With r²SCAN+rVV10, we obtain for a top Co atom (originally bonded to 5 O) carrying 2 acnac (the surface has 2 H on its O atoms; acnac = 4-iminopent-2-en-2-olate) on bare CoO(100) (1.42 nm² cell) (remark: another spin state is close in energy) a Bader charge on Co of 1.29 e, a Q_Bader(ligands, total) of -1.42 e, an outward shift of the Co atom of 2.04 Å, a shortest Co–surface bond length of 1.95 Å and a residual coordination number of the Co atom to the surface of 1. Calculations on gaseous Hf(allyl)(NMe2)3 (name: (allyl)tris(dimethylamido)hafnium) with G0W0@ωB97X-D3(BJ)//ωB97X-D3(BJ) (remark: not checked against measurements) yield a binding energy of the occupied level numbered 7 from the HOMO, degenerate sets counted once of 11.6 eV, a binding energy of the occupied level numbered 8 from the HOMO, degenerate sets counted once of 12.6 eV, a binding energy of the occupied level numbered 9 from the HOMO, degenerate sets counted once of 12.9 eV, a binding energy of the occupied level numbered 10 from the HOMO, degenerate sets counted once of 13.1 eV, a binding energy of the occupied level numbered 11 from the HOMO, degenerate sets counted once of 13.4 eV and a binding energy of the occupied level numbered 12 from the HOMO, degenerate sets counted once of 13.7 eV. With DFT-r2SCAN, we obtain for a Zn atom (bonded to 4 O; 3.55 Å from the defect) at interstitial H (charge -1; as H on metal; nearest metals Zn at 1.7 Å, In at 1.9 Å, Zn at 2.2 Å, Zn at 3.3 Å and In at 3.5 Å) in amorphous In-Ga-Zn oxide (In:Ga:Zn = 5:1:6) (remark: such values missed their lab check; a learned potential made the glass; usually not the lowest form at this charge) a QCC C_Q for Zn-67 of -18.7 MHz and a η (EFG) of 0.34. With ωB97M-V/SMD//B3LYP-D4, we obtain for the second transition state in the aqueous cleavage of the Si-O bond of Si(OH)3-OAs(OH)2 (a cluster model of arsenic-doped oxide) by HF2⁻ with NH4⁺ (3 further explicit waters, etchant at 1 mol/L, its parts already together, associative path; at this point: H transfer) a Wiberg bond index (WBI) for the Si-O bond to the departing group of 0.48, an intrinsic atomic orbital partial charge on the central silicon atom of 1.90 e and an IAO charge q(O) of the leaving atom of -0.86 e. With G0W0@ωB97X-D3(BJ)//ωB97X-D3(BJ), we obtain for gaseous InCp (name: (cyclopentadienyl)indium) a binding energy of the occupied level numbered 1 from the HOMO, degenerate sets counted once of 8.5 eV. With B3LYP-D4/C-PCM, we obtain for HF-assisted hydrolysis of the Si–O bond in the SiO₂ cluster model SiF₃-OSi(OH)₃ in aqueous solution (3 further explicit waters, etchant at 1 mol/L, associative path) (remark: this method missed its lab check; another of the molecules may react from a side branch more easily) a Gibbs free energy rise ΔG (25 °C, between the two barrier-defining points of ωB97M-V) of 30.4 kJ/mol. Calculations on Al(C2H5)3 adsorbed on Al-terminated RuAl(100) precovered with 1.9 dmbd per nm² (1.61 nm² cell, dmbd: 2,3-dimethylbutadiene) with rev-vdW-DF2 yield a minimum Al(ads)-Al(surf) bond distance of 2.64 Å, a minimum bond length from adsorbed-species aluminum to surface ruthenium of 2.81 Å, a minimum bond length from adsorbed-species carbon to surface aluminum of 2.21 Å, a d_max(Al-C) within the adsorbate of 2.17 Å and a longest C-C bond length in the adsorbate of 1.55 Å. Calculations on a potassium dopant on an aluminum site in Ta₂AlC (P6₃/mmc, hexagonal) with DFT-r2SCAN (remark: not checked against measurements) yield a defect formation energy of dissolved K, chemical potentials fixed by bulk K and bulk Al of 5.89 eV.